First-principles data

| compound | case | theory | remark | result |
|---|---|---|---|---|
| AlP (F-43m) with Se on 1.56% of the P sites (3.8×10²⁰ cm⁻³) | periodic array of neutral dopants, at the undoped r2SCAN lattice, no spin-orbit coupling | HSE06 on r2SCAN geometries | not checked against measurements | dopant-induced VB edge shift (host-core reference) -0.024 eV; fraction of spectral weight preserved at the valence band edge 98 %; Se contribution to the valence band maximum 0.5 %; CBM energy of the doped crystal relative to the pristine CBM, after alignment at the host cores -0.046 eV; spectral weight P_Km(k) of the conduction band edge state 99 %; Se character of the CBM 1.2 % |
| 2H-phase MoTe2 (P63/mmc) with 4.17% Os-for-Mo substitution (dopant concentration 5.4×10²⁰ cm⁻³) | bulk layered, fixed cell of the undoped crystal (r2SCAN+rVV10), periodic neutral dopants, C2v site, SOC excluded | LAK on r2SCAN+rVV10 geometries | not checked against measurements | dopant-induced VB edge shift (host-core reference) -0.054 eV; fraction of spectral weight preserved at the valence band edge 91 %; Os contribution to the valence band maximum 2.7 %; CBM energy of the doped crystal relative to the pristine CBM, after alignment at the host cores 0.002 eV; spectral weight P_Km(k) of the conduction band edge state 76 %; Os character of the CBM 4.6 % |
| cubic BN (F-43m) with a 1.56% Ge fraction on the B sublattice (1.3×10²¹ cm⁻³) | periodically doped with neutral impurities, r2SCAN cell parameters from before doping, excluding SOC | TASK on r2SCAN geometries | not checked against measurements | dopant-induced VB edge shift (host-core reference) -0.037 eV; fraction of spectral weight preserved at the valence band edge 99 %; Ge contribution to the valence band maximum 0.3 %; CBM energy of the doped crystal relative to the pristine CBM, after alignment at the host cores -0.153 eV; spectral weight P_Km(k) of the conduction band edge state 98 %; Ge character of the CBM 6.2 % |
| MgZnO2, Pmc2₁ phase, with 6.25% of Mg replaced by Zr (1.3 × 10^21 cm^-3) | ordered-alloy model without spin-orbit coupling, periodic arrangement of neutral dopant atoms, undoped bulk r2SCAN cell dimensions | HSE06 on r2SCAN geometries | not checked against measurements | dopant-induced VB edge shift (host-core reference) -0.089 eV; fraction of spectral weight preserved at the valence band edge 90 %; Zr contribution to the valence band maximum 0.2 %; CBM energy of the doped crystal relative to the pristine CBM, after alignment at the host cores -0.368 eV; spectral weight P_Km(k) of the conduction band edge state 98 %; Zr character of the CBM 1.7 % |
| α-Ga2O3 (R-3c) containing 1.3×10²¹ cm⁻³ substitutional Ge on Ga sites (3.12% site fraction) | periodically doped with neutral impurities, r2SCAN cell parameters from before doping, excluding SOC | TASK on r2SCAN geometries | not checked against measurements | dopant-induced VB edge shift (host-core reference) -0.039 eV; fraction of spectral weight preserved at the valence band edge 98 %; Ge contribution to the valence band maximum 0.0 %; CBM energy of the doped crystal relative to the pristine CBM, after alignment at the host cores -0.171 eV; spectral weight P_Km(k) of the conduction band edge state 98 %; Ge character of the CBM 4.3 % |
| cubic SrTiO3 (Pm-3m) with F on 2.08% of the O sites (1.0×10²¹ cm⁻³) | periodic array of neutral dopants, at the undoped r2SCAN lattice, no spin-orbit coupling | HSE06 on r2SCAN geometries | not checked against measurements; forms that distort the whole host were lower | dopant-induced VB edge shift (host-core reference) -0.064 eV; fraction of spectral weight preserved at the valence band edge 97 %; F contribution to the valence band maximum 0.1 %; CBM energy of the doped crystal relative to the pristine CBM, after alignment at the host cores 0.045 eV; spectral weight P_Km(k) of the conduction band edge state 99 %; F character of the CBM 0.0 % |
| InGaZnO4 (R3m) with P on 11.1% of the Ga sites (1.4×10²¹ cm⁻³) | crystal with Ga and Zn in separate layers, periodic array of neutral dopants, at the undoped r2SCAN lattice, site symmetry m, no spin-orbit coupling | LAK on r2SCAN geometries | not checked against measurements; another form is close in energy, and other methods may prefer it | dopant-induced VB edge shift (host-core reference) -0.107 eV; fraction of spectral weight preserved at the valence band edge 94 %; P contribution to the valence band maximum 0.1 %; CBM energy of the doped crystal relative to the pristine CBM, after alignment at the host cores -0.176 eV; spectral weight P_Km(k) of the conduction band edge state 96 %; P character of the CBM 2.0 % |
| In-doped wurtzite CdS (P6₃mc) with In on 2.78% of the Cd sites (5.5×10²⁰ cm⁻³) | ordered neutral dopants, r2SCAN+rVV10 lattice parameters of the pristine host, spin-orbit coupling neglected | LAK on r2SCAN geometries | not checked against measurements | dopant-induced VB edge shift (host-core reference) -0.030 eV; fraction of spectral weight preserved at the valence band edge 96 %; In contribution to the valence band maximum 0.1 %; CBM energy of the doped crystal relative to the pristine CBM, after alignment at the host cores -0.095 eV; spectral weight P_Km(k) of the conduction band edge state 97 %; In character of the CBM 5.8 % |
| F-43m BP with [C_P] = 1.3×10²¹ cm⁻³ (3.12% of P sites) | periodically doped with neutral impurities, r2SCAN cell parameters from before doping, excluding SOC | HSE06 on r2SCAN geometries | not checked against measurements | dopant-induced VB edge shift (host-core reference) 0.153 eV; fraction of spectral weight preserved at the valence band edge 98 %; C contribution to the valence band maximum 2.2 %; CBM energy of the doped crystal relative to the pristine CBM, after alignment at the host cores 0.107 eV; spectral weight P_Km(k) of the conduction band edge state 99 %; C character of the CBM 0.3 % |
| C2/m β-Ga2O3 with 4.17% Re-for-Ga substitution (1.6×10²¹ dopants per cm³) | periodic supercell, dopant charge state q = 0, site next to 6 O, undoped r2SCAN cell parameters, site point group m, SOC not included | HSE06 on r2SCAN geometries | not checked against measurements | dopant-induced VB edge shift (host-core reference) -0.034 eV; fraction of spectral weight preserved at the valence band edge 98 %; Re contribution to the valence band maximum 0.1 %; valence band edge spin splitting (minority minus majority) 0.038 eV; CBM energy of the doped crystal relative to the pristine CBM, after alignment at the host cores 0.123 eV; spectral weight P_Km(k) of the conduction band edge state 85 % |
| O-doped 4H-SiC (P6₃mc, 1.3×10²¹ cm⁻³, 2.78% of Si sites substituted) | periodic array of neutral dopants, hexagonal site beside 4 C, at the undoped r2SCAN lattice, site symmetry m, no SOC | r²SCAN | not checked against measurements; another form is close in energy, and other methods may prefer it | dopant-induced VB edge shift (host-core reference) 0.057 eV; fraction of spectral weight preserved at the valence band edge 82 %; O contribution to the valence band maximum 7.0 %; valence band edge spin splitting (minority minus majority) 0.043 eV; CBM energy of the doped crystal relative to the pristine CBM, after alignment at the host cores 0.172 eV; spectral weight P_Km(k) of the conduction band edge state 89 % |
| Sn-substituted GaSb (F-43m, 3.12% Sn occupancy on the Ga site, 5.5×10²⁰ cm⁻³) | ordered neutral dopants, r2SCAN+rVV10 lattice parameters of the pristine host, spin-orbit coupling neglected | TASK on r2SCAN geometries | not checked against measurements | dopant-induced VB edge shift (host-core reference) -0.035 eV; fraction of spectral weight preserved at the valence band edge 100 %; Sn contribution to the valence band maximum 0.8 %; CBM energy of the doped crystal relative to the pristine CBM, after alignment at the host cores -0.050 eV; spectral weight P_Km(k) of the conduction band edge state 99 %; Sn character of the CBM 6.0 % |
| F-43m BP with [S_P] = 1.3×10²¹ cm⁻³ (3.12% of P sites) | periodically doped with neutral impurities, r2SCAN cell parameters from before doping, excluding SOC | TASK on r2SCAN geometries | not checked against measurements | dopant-induced VB edge shift (host-core reference) -0.089 eV; fraction of spectral weight preserved at the valence band edge 99 %; S contribution to the valence band maximum 1.2 %; CBM energy of the doped crystal relative to the pristine CBM, after alignment at the host cores -0.097 eV; spectral weight P_Km(k) of the conduction band edge state 98 %; S character of the CBM 4.3 % |
| Ga-doped wurtzite CdS (P6₃mc) with Ga on 2.78% of the Cd sites (5.5×10²⁰ cm⁻³) | ordered neutral dopants, r2SCAN+rVV10 lattice parameters of the pristine host, spin-orbit coupling neglected | r²SCAN | not checked against measurements | dopant-induced VB edge shift (host-core reference) -0.035 eV; fraction of spectral weight preserved at the valence band edge 94 %; Ga contribution to the valence band maximum 0.1 %; CBM energy of the doped crystal relative to the pristine CBM, after alignment at the host cores -0.108 eV; spectral weight P_Km(k) of the conduction band edge state 96 %; Ga character of the CBM 3.8 % |
| R3m InGaZnO4 with 11.1% of the Ga atoms replaced by As (1.4×10²¹ cm⁻³) | crystalline, Ga and Zn in distinct layers, ordered neutral dopants, lattice constants fixed at pristine r2SCAN values, dopant site symmetry m, SOC neglected | r²SCAN | not checked against measurements; another form is close in energy, and other methods may prefer it | dopant-induced VB edge shift (host-core reference) -0.010 eV; fraction of spectral weight preserved at the valence band edge 99 %; As contribution to the valence band maximum 0.1 % |
| silicon-doped GaAlAs2 (P-4m2) containing 6.8×10²⁰ cm⁻³ of substitutional Si_Ga (6.25% of that sublattice) | ordered-alloy model without spin-orbit coupling, periodic arrangement of neutral dopant atoms, undoped bulk r2SCAN cell dimensions | r²SCAN | not checked against measurements | dopant-induced VB edge shift (host-core reference) -0.054 eV; fraction of spectral weight preserved at the valence band edge 99 %; Si contribution to the valence band maximum 0.4 %; CBM energy of the doped crystal relative to the pristine CBM, after alignment at the host cores -0.112 eV; spectral weight P_Km(k) of the conduction band edge state 95 %; Si character of the CBM 4.8 % |